First-principles data

[G0W0@ωB97X-D3(BJ)//ωB97X-D3(BJ)] gaseous InH2(OiPr), name: dihydrido(isopropoxo)indium (remark: not checked against measurements): binding energy of occupied level 8 (counted from the highest, with levels of like energy grouped) = 14.1 eV, binding energy of occupied level 9 (counted from the highest, with levels of like energy grouped) = 14.5 eV, binding energy of occupied level 10 (counted from the highest, with levels of like energy grouped) = 15.1 eV, binding energy of occupied level 11 (counted from the highest, with levels of like energy grouped) = 16.3 eV, binding energy of occupied level 12 (counted from the highest, with levels of like energy grouped) = 18.8 eV, binding energy of occupied level 13 (counted from the highest, with levels of like energy grouped) = 22.2 eV
[G0W0@ωB97X-D3(BJ)//ωB97X-D3(BJ)] gaseous SnMe3(OPh), name: trimethyl(phenoxo)tin (remark: not checked against measurements): binding energy of occupied level 8 (counted from the highest, with levels of like energy grouped) = 13.4 eV, binding energy of occupied level 9 (counted from the highest, with levels of like energy grouped) = 14.1 eV, binding energy of occupied level 10 (counted from the highest, with levels of like energy grouped) = 14.2 eV, binding energy of occupied level 11 (counted from the highest, with levels of like energy grouped) = 14.5 eV, binding energy of occupied level 12 (counted from the highest, with levels of like energy grouped) = 14.8 eV, binding energy of occupied level 13 (counted from the highest, with levels of like energy grouped) = 15.2 eV
[G0W0@ωB97X-D3(BJ)//ωB97X-D3(BJ)] gaseous GaCl2(NC4H8), name: dichloro(pyrrolidino)gallium (remark: not checked against measurements): binding energy of occupied level 8 (counted from the highest, with levels of like energy grouped) = 12.8 eV, binding energy of occupied level 9 (counted from the highest, with levels of like energy grouped) = 13.1 eV, binding energy of occupied level 10 (counted from the highest, with levels of like energy grouped) = 13.7 eV, binding energy of occupied level 11 (counted from the highest, with levels of like energy grouped) = 14.3 eV, binding energy of occupied level 12 (counted from the highest, with levels of like energy grouped) = 15.1 eV, binding energy of occupied level 13 (counted from the highest, with levels of like energy grouped) = 15.3 eV
[G0W0@ωB97X-D3(BJ)//ωB97X-D3(BJ)] gaseous InCl3(NCMe), name: (acetonitrile)trichloroindium (remark: not checked against measurements): binding energy of occupied level 8 (counted from the highest, with levels of like energy grouped) = 17.7 eV, binding energy of occupied level 9 (counted from the highest, with levels of like energy grouped) = 19.2 eV, binding energy of occupied level 10 (counted from the highest, with levels of like energy grouped) = 23.5 eV, binding energy of occupied level 11 (counted from the highest, with levels of like energy grouped) = 24.2 eV, binding energy of occupied level 12 (counted from the highest, with levels of like energy grouped) = 25.3 eV, binding energy of occupied level 13 (counted from the highest, with levels of like energy grouped) = 25.6 eV